Calculated properties

DFT-PBEsol run on D019 MoIr₃, (0001) slab, 8.7 Å film finished: calculated VBM–CBM gap = 0.0 eV
r2SCAN+D3(BJ)+SOC run on magnesium heptaboride [Imma] finished: formation energy = -0.2 eV atom⁻¹
DFT-PBEsol run on ordered In₀.₅Ga₀.₅P₀.₇₅As₀.₂₅ [Amm2], neutral point defect In(P) (site 1 of 2), 32-atom cell, from the pure elements finished: formation energy E_f = 2.3 eV
hybrid DFT (HSE06) run on Ti₁₂Cu₃Ni [I4/mmm] (remark: doubtful: it includes the strain energy of another functional's geometry) finished: formation energy = -0.1 eV atom⁻¹
hybrid DFT (HSE06) run on ordered CdS₀.₄Te₀.₆ [Imm2] finished: calculated VBM–CBM gap = 1.2 eV
DFT (r2SCAN) run on Ca₅Si₂Bi [Fmmm] finished: a-axis lattice constant = 11.04 angstrom, length of lattice vector b = 11.04 angstrom, cell parameter along the c axis = 14.96 angstrom
DFT (r2SCAN) run on MnIr₂Al₃ [P4/mmm], (101) slab, 11.2 Å film finished: magnetic moment = 0.5 μ_B/atom
HSEsol run on Pb3ZnSTe3 [Amm2], (010) surface, 11.8 Å film (remark: doubtful: it includes the strain energy of another functional's geometry) finished: specific surface energy = 0.3 J/m²
DFT (r2SCAN) run on Ba₄Ag₂Ga [R-3m], point defect Cd(Ag), 1 in 8 finished: a-axis lattice constant = 5.805 angstrom, cell parameter along the c axis = 28.23 angstrom, mean dopant-site bond length (CN = 8) = 3.612 angstrom, atomic volume change ΔΩ/Ω0 = 0.803 %
PET-OMAD-S (machine-learned potential) run on CsYCdBr₆ [P312] finished: B0 = 14 GPa
DFT-PBEsol run on AcFI₂, point defect Br(I) in a sheet, 1 in 18 finished: electron affinity = 3.3 eV
SCAN+rVV10 run on geikielite (MgTiO3) [R-3], Lu substituting for Mg, 1 in 8 finished: total spin magnetic moment of the cell = 1 μ_B, maximum local spin moment = 0.460 μ_B
DFT (r2SCAN) run on Sr₂AgSn₅ [I4mm], point defect Ge(Sn) (8-fold site), 1 in 20 finished: ΔE_sub = 0.1 eV
vdW-DF2 run on KO₃I [P2₁/m], (010) slab, 9.6 Å film finished: electron affinity = 3.2 eV
r2SCAN+D3(BJ) run on TiNb2Mo3 [Amm2], (010) surface, 4.6 Å film finished: specific surface energy = 3.0 J/m²
HISS run on AuCu₂ [P6₃/mmc] finished: DOS near EF (about ±0.4 eV) = 0.221 states/eV per atom
DFT-PBEsol run on ordered Hf₀.₅Zr₀.₅Cr₂ [F-43m] finished: DOS near EF (about ±0.4 eV) = 0.791 states/eV per atom
DFT-PBEsol run on Ca₃Mg₈La [R3m], neutral point defect Mg(La), 48-atom cell finished: DOS near EF (about ±0.4 eV) = 0.729 states/eV per atom
hybrid DFT (HSE06) run on Ca2CdO3 [Immm], (001) surface, 20.0 Å film finished: specific surface energy = 1.5 J/m²
hybrid DFT (HSE06) run on Au₃In₅Sn [Imm2] finished: DOS near EF (about ±0.2 eV) = 0.300 states/eV per atom
optB88-vdW run on ordered Ga₀.₇₅Al₀.₂₅P₀.₆₂₅Sb₀.₃₇₅ [R3m], neutral point defect V(Al) (site 2 of 2), 48-atom cell, from the pure elements (remark: doubtful: it includes the strain energy of another functional's geometry) finished: formation energy E_f = 1.3 eV
MACE-MPA-0 (machine-learned potential) run on Au₄Ag₃Al [P4/mmm], neutral point defect Al(Au) (12-fold site), 32-atom cell, from the pure elements finished: formation energy E_f = -0.3 eV
PET-MAD-S 1.6+D3(BJ) (machine-learned potential) run on MgBi₂F₁₂ [P-1] finished: shear modulus (VRH average) = 19.46 GPa, E_VRH = 46.41 GPa, polycrystalline Poisson's ratio ν (Hill average) = 0.192
PET-OMAD-S (machine-learned potential) run on CaRuP [P4/nmm] finished: formation energy = -0.9 eV atom⁻¹